Simulation summary

D022 Al3Nb(112) / 7 atomic planes of Ta-terminated rock-salt TaN(111) / D022 Al3Nb(112) junction, layers given from bottom to top, coincidence supercell of 3:10:3 surface cells, strain ≤ 1.4%, close-packed directions rotated by 28° then 28° from one crystal to the next, both leads in the same orientation / r²SCAN (remark: this method missed its lab check; an idealized interface; a lower structure may exist) / work of adhesion, TaN and upper Al₃Nb: 4.01 J/m²
the bcc Mo(001) / hcp Ru(10-10) junction, listed from the bottom up, matched at 7:6 surface cells, strained by up to 1.5%, each crystal's close-packed rows turned from the last one's by 11° / GGA-PBEsol (remark: the same calculation in r2SCAN missed its lab check; an idealized interface; a lower structure may exist) / Wad of the Mo/Ru interface with Mo below: 5.33 J/m²
the MnP-type PtSi(010) / 7 atomic planes of Ta-terminated rock-salt TaN(111) / MnP-type PtSi(010) junction, listed from the bottom up, matched at 1:4:1 surface cells, strained by up to 2.9%, each crystal's close-packed rows turned from the last one's by 15° then 15° / r²SCAN (remark: this method missed its lab check; an idealized interface; a layer is distorted or partly rebuilt) / work of adhesion, TaN and upper PtSi: 4.10 J/m²
coincidence interface of Ir(111) with Ti(0001), commensurate 16:13 supercell, rotated 13.9°, with Ti strained 2.7%/2.7% / r²SCAN+rVV10 (remark: the same calculation in r2SCAN missed its lab check; an idealized interface; the interface's composition is only metastable) / work of adhesion (W_adh): 6.28 J/m²
rocksalt-TiN(001)/fcc-Cu(111) interface, stacking from bottom to top, 3:5 coincidence cell, strain ≤ 1.7%, close-packed rows rotated by 14° from one crystal to the next / RPBE (remark: the same calculation in r2SCAN missed its lab check; an idealized interface) / work of adhesion Wad of the TiN (lower)/Cu (upper) interface: 0.70 J/m²
L12 Al3Sc(111) / 4 atomic planes of bcc W(110) / L12 Al3Sc(111) junction, stacked bottom to top, 3:12:3 surface unit cells, max. strain 2.6%, parallel close-packed directions, aligned electrodes / GGA-PBEsol (remark: the same calculation in r2SCAN missed its lab check; an idealized interface) / adhesion work at the W/top Al₃Sc interface: 4.13 J/m²
junction of (110)-oriented bcc tungsten with (001)-oriented B20-phase CoSi, stacking from bottom to top, 8:3 coincidence cell, strain ≤ 1.9%, close-packed rows rotated by 10° from one crystal to the next / GGA-PBEsol (remark: the same calculation in r2SCAN missed its lab check; an idealized interface) / Wad of the W/CoSi interface with W below: 4.27 J/m²
bcc Mo(110) / 9 atomic planes of O-terminated monoclinic MoO2(010) / bcc Mo(110) junction, layers named in order from the bottom, domain matching 12:3:12 in surface cells, strain within 2.8%, close-packed rows offset in azimuth by 12° then 12° relative to the preceding layer / GGA-PBEsol (remark: the same calculation in r2SCAN missed its lab check; an idealized interface; a layer is distorted or partly rebuilt; a lower structure may exist) / Wad between the MoO₂ and the upper Mo: 2.72 J/m²
stack of fcc copper (111) topped by CaSi₂ (112̄0) in its R3̄m phase, stacking from bottom to top, 12:1 coincidence cell, strain ≤ 1.4%, close-packed rows rotated by 1° from one crystal to the next / RPBE (remark: the same calculation in r2SCAN missed its lab check; an idealized interface) / Wad of the Cu/CaSi₂ interface with Cu below: 1.35 J/m²
coincidence interface of Ir(111) with Si-terminated 3C-SiC(111), 4:3 supercell match, relative rotation 30°, with the strain (1.9% and 1.9%) applied to SiC / GGA-PBEsol (remark: the same calculation in r2SCAN missed its lab check; an idealized interface) / work of adhesion (W_adh): 4.77 J/m²
hcp Ru(0001) / B20 PdAl(001) junction, stacking from bottom to top, 15:4 coincidence cell, strain ≤ 1%, close-packed rows rotated by 7° from one crystal to the next / r²SCAN (remark: this method missed its lab check; an idealized interface) / Wad of the Ru/PdAl interface with Ru below: 2.98 J/m²
the bcc Mo(110) / 3 atomic planes of N-terminated rock-salt TiN(111) / hcp Ru(0001) junction, listed from the bottom up, matched at 14:12:15 surface cells, strained by up to 3.8%, each crystal's close-packed rows turned from the last one's by 0° then 19° / GGA-PBEsol (remark: the same calculation in r2SCAN missed its lab check; an idealized interface) / interfacial work of adhesion between TiN and the underlying Mo: 5.96 J/m² / Wad between the TiN and the upper Ru: 3.26 J/m²
junction of (110)-oriented bcc tungsten with (0001)-oriented C40-phase VSi₂, stacking from bottom to top, 10:4 coincidence cell, strain ≤ 0.5%, close-packed rows rotated by 4° from one crystal to the next / RPBE (remark: the same calculation in r2SCAN missed its lab check; an idealized interface) / Wad of the W/VSi₂ interface with W below: 4.03 J/m²
stack of fcc copper (111) topped by MoSi₂ (110) in its C11b phase, from bottom to top, 3:1 cell coincidence, strain no more than 1.7%, close-packed rows aligned / r²SCAN (remark: this method missed its lab check; an idealized interface) / Wad of the Cu/MoSi₂ interface with Cu below: 2.84 J/m²
Ru(0001)/TaN(111)/Ru(0001) junction with an 7-atomic-plane, N-terminated rock-salt TaN spacer between hcp Ru electrodes, layers named in order from the bottom, domain matching 4:3:4 in surface cells, strain within 0.3%, close-packed rows offset in azimuth by 30° then 30° relative to the preceding layer / r²SCAN (remark: this method missed its lab check; an idealized interface) / Wad between the TaN and the upper Ru: 1.72 J/m²
hcp Ti(0001) / C54 TiSi2(001) junction, stacking order from bottom to top, 19:7 coincidence of surface cells, maximum strain 0.9%, 11° twist between close-packed rows of successive crystals, axes chosen so that a < b < c / GGA-PBEsol (remark: the same calculation in r2SCAN missed its lab check; an idealized interface) / Wad of the Ti/TiSi₂ interface with Ti below: 4.09 J/m²